Computed values

We ran DFT-HSE06 on Al substituting for Fe in Cs4FeO3 (P-1) (1 in 4) and found that its ΔE_sub is -1.7 eV. We ran DFT-HSE06 on Ge-site As in orthorhombic TiRuGe (Pnma, no. 62) (1/8 substitution) and found that its ΔE_sub is -0.3 eV. When Se-site S in tetragonal Zn2OSe (I-42d, no. 122) (1/8 substitution) is calculated with DFT-r2SCAN, the ΔE_sub is -0.4 eV. When Te-site Cl (site 2 of 2) in monoclinic Zn5STe4 (Cm, no. 8) (1/12 substitution) is calculated with DFT-HSE06 (remark: doubtful), the ΔE_sub is 1.1 eV. We ran optB88-vdW on Cu-site Zn in tetragonal TiCuAl (I4mm, no. 107) (1/9 substitution) (remark: doubtful: it includes the strain energy of another functional's geometry) and found that its ΔE_sub is 0.1 eV. We ran r2SCAN+SOC on Ba-site Ca (next to 12 Ag and 6 Au) in orthorhombic Ba2Au5Ag5 (Pmmm, no. 47) (1/4 substitution) (remark: doubtful: it includes the strain energy of another functional's geometry) and found that its ΔE_sub is 0.1 eV. We ran DFT-r2SCAN on Mg-site Cd in cubic MgHfZn2 (Fm-3m, no. 225) (1/8 substitution) and found that its ΔE_sub is 0.4 eV. We ran SevenNet-l3i5 (machine-learned potential) on Ti-site Ge in tetragonal HfZrTi2N4 (P4/mmm, no. 123) (1/8 substitution) and found that its ΔE_sub is 5.2 eV. When Sb substituting for Ge in Si7C5Ge2 (Imm2) (1 in 4) is calculated with DFT-HSE06, the ΔE_sub is 0.9 eV. When W-site Re in cubic WCrMn4 (F-43m, no. 216) (1/4 substitution) is calculated with DFT-PBEsol, the ΔE_sub is -0.2 eV. When Al-site In in hexagonal ZrNbAlC (P6_3mc, no. 186) (1/8 substitution) is calculated with r2SCAN+SOC, the ΔE_sub is 0.1 eV. We ran DFT-PBEsol on Li substituting for Ge in Fe13Ge3 (Pm-3m) (1 in 6) and found that its ΔE_sub is 1.7 eV. We ran r2SCAN+D3(BJ)-ATM on O-site S (next to 1 Hf and 2 V) in orthorhombic V4HfTiO10 (Amm2, no. 38) (1/30 substitution) (remark: doubtful: it includes the strain energy of another functional's geometry) and found that its ΔE_sub is 3.7 eV. When Al-site Hg in tetragonal RuAl2 (I4/mmm, no. 139) (1/18 substitution) is calculated with DFT-r2SCAN (remark: doubtful), the ΔE_sub is 2.6 eV. We ran r2SCAN+rVV10 on Bi-site As in monoclinic CsKPb2Bi2 (Cm, no. 8) (1/12 substitution) (remark: doubtful: it includes the strain energy of another functional's geometry) and found that its ΔE_sub is 0.1 eV. When Pb substituting for In (7-fold site) in Au5In3 (Cmcm) (1 in 12) is calculated with MS1 (remark: doubtful: it includes the strain energy of another functional's geometry), the ΔE_sub is 0.4 eV.